Computed values

We ran HSE06 ΔSCF on an O atom (bonded to 3 Al at 1.74 to 1.95 Å; 2.7 Å from the defect's centre; 3.2 Å into the amorphous Al2O3 from the interface) at an O vacancy with added 2 H (charge 0; 0.8 Å into the amorphous Al2O3 from the interface) in a stack of Al2O3 on SiO2 (both amorphous) (remark: atoms' shifts narrowly missed their lab check; one small model of the interface) and found that its O 1s binding energy shift with respect to the same atom without the defect is 0.22 eV.
We ran PBEsol ΔSCF on HSE06 geometries on a Si atom (bonded to 1 O at 1.66 Å, 1 S at 2.12 Å and 2 Si at 2.34 to 2.35 Å; bonded to the added S; 1.2 Å into the Si from the interface) at a regular Si-Si bond with added S (charge 0; 0.9 Å into the Si from the interface) in a stack of nitrided SiO2 on Si(001) (remark: atoms' shifts narrowly missed their lab check; one small model of the interface; the frozen core made Si's shifts 12% too large in test molecules) and found that its Si 2p core-level binding-energy shift ΔEB from the average peak position inside the pristine silicon is 1.30 eV, its initial-state Si 2p CLS vs. the mean line of the defect-free Si interior is 0.93 eV and its final-state contribution to the Si 2p core-level shift relative to the mean line inside defect-free Si is 0.37 eV.
When the gas-phase protolysis Sc(Me-amd)3 + CH3OH → Sc(Me-amd)2(CH3O) + HMe-amd (HMe-amd: N,N'-dimethylacetamidine, Me-amd: N,N'-dimethylacetamidinate) is calculated with PW6B95-D3(BJ)//ωB97X-D3(BJ) (remark: the same calculation in ωB97M-V missed its lab check on transition metals' reaction enthalpies), the ΔH_rxn at 298 K is 0.9 kJ mol⁻¹.
When the WF4(AsH3) + O channel of gas-phase WOF4(AsH3) dissociation is calculated with CCSD(T)//ωB97X-D3(BJ) (remark: not checked against measurements; some of this molecule's thresholds have a large triples correction), the bond cleavage energy at 0 K is 7.29 eV.